1. KNaTe (Pnma), holes: r2SCAN with spin–orbit coupling Seebeck coefficient at 900 K (doping 1e+18 per cm³) 719 μV/K, Seebeck coefficient at 900 K (doping 1e+19 per cm³) 521 μV/K, Seebeck coefficient at 900 K (doping 1e+20 per cm³) 325 μV/K, Seebeck coefficient at 900 K (doping 1e+21 per cm³) 142 μV/K
2. BeCdSn2As4 (I-4), electron carriers: r2SCAN with spin–orbit coupling (remark: The undoped crystal's own electrons and holes change the coefficient by 10 μV/K or more up to 10¹⁸ per cm³ at 900 K, and the second set's often at heavier doping and lower temperature too. Those values hang on the gap, and on giving electrons and holes the same relaxation time. r2SCAN usually makes a gap too narrow. HSE06 gives these bands a gap of 0.77 eV) Seebeck coefficient at 900 K (doping 1e+18 per cm³) -237 μV/K, Seebeck coefficient at 900 K (doping 1e+19 per cm³) -280 μV/K, Seebeck coefficient at 900 K (doping 1e+20 per cm³) -160 μV/K
3. glaserite-type K3HoV2O8, p-type transport: HSE06 hybrid DFT Seebeck coefficient at 900 K (doping 1e+18 per cm³) 854 μV/K, Seebeck coefficient at 900 K (doping 1e+19 per cm³) 655 μV/K, Seebeck coefficient at 900 K (doping 1e+20 per cm³) 457 μV/K, Seebeck coefficient at 900 K (doping 1e+21 per cm³) 259 μV/K
4. thortveitite-type magnesium pyroarsenate, p-type transport: HSE06 with spin–orbit coupling Seebeck coefficient at 900 K (doping 1e+18 per cm³) 818 μV/K, Seebeck coefficient at 900 K (doping 1e+19 per cm³) 620 μV/K, Seebeck coefficient at 900 K (doping 1e+20 per cm³) 422 μV/K, Seebeck coefficient at 900 K (doping 1e+21 per cm³) 231 μV/K
5. Li2BaMg(PO4)2 (P-3), p-type transport: r2SCAN with spin–orbit coupling Seebeck coefficient at 900 K (doping 1e+18 per cm³) 867 μV/K, Seebeck coefficient at 900 K (doping 1e+19 per cm³) 668 μV/K, Seebeck coefficient at 900 K (doping 1e+20 per cm³) 470 μV/K, Seebeck coefficient at 900 K (doping 1e+21 per cm³) 271 μV/K
6. KNaS2O7 (P-1), holes: HSE06 with spin–orbit coupling (remark: The holes are so heavy that they may hop rather than move in bands, which the calculation assumes) Seebeck coefficient at 900 K (doping 1e+18 per cm³) 861 μV/K, Seebeck coefficient at 900 K (doping 1e+19 per cm³) 663 μV/K, Seebeck coefficient at 900 K (doping 1e+20 per cm³) 464 μV/K, Seebeck coefficient at 900 K (doping 1e+21 per cm³) 264 μV/K
7. Mg3ZnO4 (Pmmm), electrons: r2SCAN with spin–orbit coupling Seebeck coefficient at 900 K (doping 1e+18 per cm³) -498 μV/K, Seebeck coefficient at 900 K (doping 1e+19 per cm³) -302 μV/K, Seebeck coefficient at 900 K (doping 1e+20 per cm³) -128 μV/K
8. Cu2HgGeSeS3 (Cm), electron carriers: r2SCAN with spin–orbit coupling (remark: The undoped crystal's own electrons and holes change the coefficient by 10 μV/K or more up to 10¹⁸ per cm³ at 600 K and up to 10¹⁹ at 900 K, and the second set's often at heavier doping and lower temperature too. Those values hang on the gap, and on giving electrons and holes the same relaxation time. r2SCAN usually makes a gap too narrow. HSE06 gives these bands a gap of 0.95 eV) Seebeck coefficient at 900 K (doping 1e+18 per cm³) -101 μV/K, Seebeck coefficient at 900 K (doping 1e+19 per cm³) -134 μV/K, Seebeck coefficient at 900 K (doping 1e+20 per cm³) -120 μV/K
9. PbSn3Te4 (Cmmm), p-type transport: r2SCAN with spin–orbit coupling (remark: The undoped crystal's own electrons and holes change the coefficient by 10 μV/K or more up to 10¹⁸ per cm³ at 300 K, up to 10¹⁹ at 600 K and up to 10²⁰ at 900 K, and the second set's often at heavier doping and lower temperature too. Those values hang on the gap, and on giving electrons and holes the same relaxation time. r2SCAN usually makes a gap too narrow. HSE06 gives these bands a gap of 0.05 eV) Seebeck coefficient at 900 K (doping 1e+18 per cm³) 72 μV/K, Seebeck coefficient at 900 K (doping 1e+19 per cm³) 112 μV/K, Seebeck coefficient at 900 K (doping 1e+20 per cm³) 210 μV/K, Seebeck coefficient at 900 K (doping 1e+21 per cm³) 93 μV/K
10. C4H8Cl2GeO2 (C2/c), p-type transport: r2SCAN with spin–orbit coupling Seebeck coefficient at 900 K (doping 1e+18 per cm³) 780 μV/K, Seebeck coefficient at 900 K (doping 1e+19 per cm³) 582 μV/K, Seebeck coefficient at 900 K (doping 1e+20 per cm³) 384 μV/K, Seebeck coefficient at 900 K (doping 1e+21 per cm³) 185 μV/K
11. barium pyrovanadate (P-1), p-type transport: HSE06 with spin–orbit coupling (remark: The holes are so heavy that they may hop rather than move in bands, which the calculation assumes) Seebeck coefficient at 900 K (doping 1e+18 per cm³) 815 μV/K, Seebeck coefficient at 900 K (doping 1e+19 per cm³) 617 μV/K, Seebeck coefficient at 900 K (doping 1e+20 per cm³) 418 μV/K, Seebeck coefficient at 900 K (doping 1e+21 per cm³) 221 μV/K
12. InGa2AlO6 (C2/c), p-type transport: HSE06 with spin–orbit coupling Seebeck coefficient at 900 K (doping 1e+18 per cm³) 782 μV/K, Seebeck coefficient at 900 K (doping 1e+19 per cm³) 584 μV/K, Seebeck coefficient at 900 K (doping 1e+20 per cm³) 385 μV/K, Seebeck coefficient at 900 K (doping 1e+21 per cm³) 186 μV/K
13. Tc2P3 (C2/m), electrons: HSE06 with spin–orbit coupling Seebeck coefficient at 900 K (doping 1e+18 per cm³) 5 μV/K, Seebeck coefficient at 900 K (doping 1e+19 per cm³) 5 μV/K, Seebeck coefficient at 900 K (doping 1e+20 per cm³) 4 μV/K, Seebeck coefficient at 900 K (doping 1e+21 per cm³) 2 μV/K
14. pyrargyrite silver thioantimonite (R3c), electron carriers: HSE06 with spin–orbit coupling Seebeck coefficient at 900 K (doping 1e+18 per cm³) -661 μV/K, Seebeck coefficient at 900 K (doping 1e+19 per cm³) -463 μV/K, Seebeck coefficient at 900 K (doping 1e+20 per cm³) -271 μV/K, Seebeck coefficient at 900 K (doping 1e+21 per cm³) -106 μV/K
15. scrutinyite (lead dioxide), p-type transport: r2SCAN with spin–orbit coupling (remark: The undoped crystal's own electrons and holes change the coefficient by 10 μV/K or more up to 10²¹ per cm³ at 300 K, up to 10²¹ at 600 K and up to 10²¹ at 900 K, and the second set's often at heavier doping and lower temperature too. Those values, of which some even have their sign reversed, hang on the overlap, and on giving electrons and holes the same relaxation time. r2SCAN can close a real gap) Seebeck coefficient at 900 K (doping 1e+18 per cm³) -64 μV/K, Seebeck coefficient at 900 K (doping 1e+19 per cm³) -64 μV/K, Seebeck coefficient at 900 K (doping 1e+20 per cm³) -61 μV/K, Seebeck coefficient at 900 K (doping 1e+21 per cm³) 23 μV/K
16. SrPdF6 (R-3), electron carriers: HSE06 with spin–orbit coupling (remark: The electrons are so heavy that they may hop rather than move in bands, which the calculation assumes) Seebeck coefficient at 900 K (doping 1e+18 per cm³) -861 μV/K, Seebeck coefficient at 900 K (doping 1e+19 per cm³) -663 μV/K, Seebeck coefficient at 900 K (doping 1e+20 per cm³) -464 μV/K, Seebeck coefficient at 900 K (doping 1e+21 per cm³) -265 μV/K
17. Na3MgHP2O8 (P-1), electron carriers: r2SCAN with spin–orbit coupling Seebeck coefficient at 900 K (doping 1e+18 per cm³) -545 μV/K, Seebeck coefficient at 900 K (doping 1e+19 per cm³) -348 μV/K, Seebeck coefficient at 900 K (doping 1e+20 per cm³) -164 μV/K
18. SrCaO2 (R-3m), electrons: HSE06 with spin–orbit coupling Seebeck coefficient at 900 K (doping 1e+18 per cm³) -662 μV/K, Seebeck coefficient at 900 K (doping 1e+19 per cm³) -465 μV/K, Seebeck coefficient at 900 K (doping 1e+20 per cm³) -270 μV/K, Seebeck coefficient at 900 K (doping 1e+21 per cm³) -103 μV/K
19. Mg6Bi2AsN (Fm-3m), p-type transport: HSE06 with spin–orbit coupling Seebeck coefficient at 900 K (doping 1e+18 per cm³) -16 μV/K, Seebeck coefficient at 900 K (doping 1e+19 per cm³) 350 μV/K, Seebeck coefficient at 900 K (doping 1e+20 per cm³) 219 μV/K, Seebeck coefficient at 900 K (doping 1e+21 per cm³) 116 μV/K
20. La2Ti2O5S2 (I4/mmm), holes: r2SCAN with spin–orbit coupling (remark: The undoped crystal's own electrons and holes change the coefficient by 10 μV/K or more up to 10¹⁸ per cm³ at 900 K, and the second set's often at heavier doping and lower temperature too. Those values hang on the gap, and on giving electrons and holes the same relaxation time. r2SCAN usually makes a gap too narrow. HSE06 gives these bands a gap of 1.98 eV) Seebeck coefficient at 900 K (doping 1e+18 per cm³) 651 μV/K, Seebeck coefficient at 900 K (doping 1e+19 per cm³) 494 μV/K, Seebeck coefficient at 900 K (doping 1e+20 per cm³) 305 μV/K, Seebeck coefficient at 900 K (doping 1e+21 per cm³) 160 μV/K
21. CdZnSeS (R3m), electron carriers: r2SCAN with spin–orbit coupling Seebeck coefficient at 900 K (doping 1e+18 per cm³) -394 μV/K, Seebeck coefficient at 900 K (doping 1e+19 per cm³) -208 μV/K, Seebeck coefficient at 900 K (doping 1e+20 per cm³) -75 μV/K
22. Cu2ZnSiTe3S (Cm), p-type transport: HSE06 with spin–orbit coupling Seebeck coefficient at 900 K (doping 1e+18 per cm³) 620 μV/K, Seebeck coefficient at 900 K (doping 1e+19 per cm³) 434 μV/K, Seebeck coefficient at 900 K (doping 1e+20 per cm³) 257 μV/K, Seebeck coefficient at 900 K (doping 1e+21 per cm³) 128 μV/K
23. SrCd2Sb2 (P-3m1), electron carriers: r2SCAN with spin–orbit coupling (remark: The undoped crystal's own electrons and holes change the coefficient by 10 μV/K or more up to 10¹⁹ per cm³ at 600 K and up to 10¹⁹ at 900 K, and the second set's often at heavier doping and lower temperature too. Those values hang on the gap, and on giving electrons and holes the same relaxation time. r2SCAN usually makes a gap too narrow. HSE06 gives these bands a gap of 0.40 eV) Seebeck coefficient at 900 K (doping 1e+18 per cm³) -106 μV/K, Seebeck coefficient at 900 K (doping 1e+19 per cm³) -171 μV/K, Seebeck coefficient at 900 K (doping 1e+20 per cm³) -125 μV/K
24. GaAs (P42/mnm), holes: r2SCAN with spin–orbit coupling (remark: The undoped crystal's own electrons and holes change the coefficient by 10 μV/K or more up to 10¹⁸ per cm³ at 900 K, and the second set's often at heavier doping and lower temperature too. Those values hang on the gap, and on giving electrons and holes the same relaxation time. r2SCAN usually makes a gap too narrow. HSE06 gives these bands a gap of 1.24 eV) Seebeck coefficient at 900 K (doping 1e+18 per cm³) 540 μV/K, Seebeck coefficient at 900 K (doping 1e+19 per cm³) 420 μV/K, Seebeck coefficient at 900 K (doping 1e+20 per cm³) 234 μV/K, Seebeck coefficient at 900 K (doping 1e+21 per cm³) 106 μV/K